First-principles data

According to OFR2, D022 HfAl3 (space group I4/mmm) has a calculated electronic band gap of 0.0 eV. According to PBEsol, MgCdSnS3 (space group P3m1) has a bulk modulus B of 74 GPa. According to PBEsol, HfSn3S7Se (space group R3m, No. 160) has a bulk modulus B of 39 GPa. At the PBEsol level, Rh4GaAlSn2 (space group Pmmm) (remark: without LO-TO splitting) shows a highest-frequency Γ mode without LO–TO splitting of 278 cm^-1. According to PBEsol, Tl2PbCl6 (space group P-3m1, No. 164) has a mean atomic volume of 28 A^3/atom. At the r²SCAN level, In3GaAlAs5 (space group R3m, No. 160) shows a mean atomic volume of 26 A^3/atom. According to MS-PBEl, CsNaLa2O4 (space group P-6m2, No. 187) (remark: doubtful) has a m_h* (harmonic average over directions) of 2.285 mₑ. At the MS1 level, K2MgZnAu2Se4 (space group C222) shows a calculated electronic band gap of 1.9 eV. At the BEEF-vdW level, Ga3InNAs3 (space group Amm2, No. 38) shows a density of states N(E) averaged over approximately E_F ± 0.2 eV of 0.249 states/eV per atom. At the r²SCAN level, Ti3Co4Zn (space group R-3m) shows a calculated electronic band gap of 0.0 eV. At the BEEF-vdW level, NaSbTe2 (space group P4mm) (remark: without LO-TO splitting) shows a highest-frequency Γ mode without LO–TO splitting of 181 cm^-1. At the BEEF-vdW level, Y2CuZnBi2O2 (space group P-4m2, No. 115) shows a mean atomic volume of 21 A^3/atom. According to PBEsol, Ba9TeSe2 (space group C2/m) has a density of states N(E) averaged over approximately E_F ± 0.4 eV of 1.310 states/eV per atom, a shear modulus (VRH average) of 5.24 GPa, a modulus of elasticity (Hill average) of 13.84 GPa, a maximum zone-centre phonon frequency ω_max of the modelled cell of 122.8 cm^-1, a mixing enthalpy with respect to R-3m Ba3Se and R-3m Ba3Te of 3.036 meV atom⁻¹ and a Poisson's ratio (Hill) of 0.321. According to PBEsol, MgLu2GeO6 (space group R-3, No. 148) has an electron effective mass of 0.37 mₑ. At the HSE06+BSE level, Rb2KI3 (space group P-3m1, No. 164) shows a 589 nm refractive index with excitonic contributions included of 1.911. According to PET-OMat-S (machine-learned potential), CdCo3O4 (space group R-3m) (remark: not the ground state) has a lowest optical phonon frequency at Γ (imaginary shown as negative) of 82.25 cm^-1. At the r²SCAN level, In4AlPAs4 (space group Imm2) (at 4.5 GPa) shows a calculated electronic band gap of 1.0 eV. At the HSE06 level, PdNiF6 (space group R-3, No. 148) shows a mean atomic volume of 12 A^3/atom. At the PBEsol level, Ta2O5 (space group Cmmm) shows a relative permittivity ε_r (electronic contribution, averaged over directions) of 5.412 and an orientationally averaged refractive index in the long-wavelength limit of 2.326. When Ta2O5 (phase not stated) is measured, the electronic permittivity is 4.84 (from refractive index squared) and the refractive index is 2.24 (single crystal, at 514.5 nm). At the r2SCAN+rVV10 level, Hf3VN4 (space group Pmmm, No. 47) (on the lattice of Hf3TiN4) shows a net magnetization of 0.3 μB/atom. According to PBEsol, MgCdZn2O4 (space group R3m, No. 160) has an E_form of -1.6 eV per atom. At the r²SCAN level, Pb2STe (space group I-42d) shows a crystallographic density D_x of 5.745 g/cm^3, a mean distance to the closest neighbouring atom of 2.930 Å, an a-axis lattice constant of 6.910 Å, a lattice constant c of 13.90 Å and a ⟨d⟩ from the Pb site to its 4 NNs of 3.006 Å. At the PBEsol level, Zr3NiIn2 (space group P-3m1) (remark: doubtful: the cell is unstable against strain in DFT) shows an elastic stiffness constant C11 of 134.9 GPa, an elastic stiffness constant C12 of 126.9 GPa, an elastic stiffness constant C13 of 90.40 GPa, an elastic stiffness constant C33 of 164.4 GPa and an elastic stiffness constant C44 of 7.03 GPa. At the AM05 level, RbNaCdO2 (space group C2/m) (remark: doubtful) shows a m_h* (harmonic average over directions) of 2.490 mₑ. At the AM05 level, MgTiGa2 (space group P4/mmm, No. 123) (+1.6% uniaxial strain along [001]) shows a mean atomic volume of 16 A^3/atom. At the r²SCAN level, BaAl2O4 (barium monoaluminate) (space group C2, No. 5) (-3.6% uniaxial strain along [001]) (remark: without LO-TO splitting) shows a highest-frequency Γ mode without LO–TO splitting of 967 cm^-1. According to PET-OMAD-S+D3(BJ) (machine-learned potential), PbSi7C8 (space group P-4m2, No. 115) has a mean atomic volume of 11 A^3/atom. According to HSE06, Mg2Cd2BeSe5 (space group Imm2) (remark: without LO-TO splitting) has a highest-frequency Γ mode without LO–TO splitting of 480 cm^-1. At the vdW-DF2 level, ordered Hf1.5Zr0.5Rh (space group P4/mmm, No. 123) shows an E_form of -0.6 eV per atom. At the r2SCAN+D3(BJ)-ATM level, TiPd2 (space group I4/mmm, No. 139) shows an E_form of -0.7 eV per atom. According to PBEsol, RuB (ruthenium monoboride) (space group P6_3/mmc, No. 194) has a mean atomic volume of 10 A^3/atom. At the PET-MAD-S 1.6 (machine-learned potential) level, SrIrCuZn (space group R3m) shows an elastic stiffness constant C44 of 14.29 GPa, a Poisson's ratio (Hill) of 0.312, a polycrystalline longitudinal elastic wave velocity v_l of 3.766 km/s, an isotropic aggregate V_S of 1.969 km/s and a Debye temperature from elastic wave velocities of 237.2 K.